First-principles data

V3MoN4 (P-6m2)
functional: DFT-PBEsol
DOS near E_F (about ±0.2 eV): 0.324 states/eV per atom
VRH shear modulus G: 274.7 GPa
Young's modulus (Voigt–Reuss–Hill average): 659.1 GPa
elastic stiffness c11: 696.5 GPa
elastic stiffness c12: 176.9 GPa
elastic stiffness c13: 161.4 GPa

AuPd2 (I4/mmm)
functional: DFT-PBEsol
DOS near E_F (about ±0.2 eV): 1.353 states/eV per atom
⟨v_F⟩: 3.049 10⁵ m/s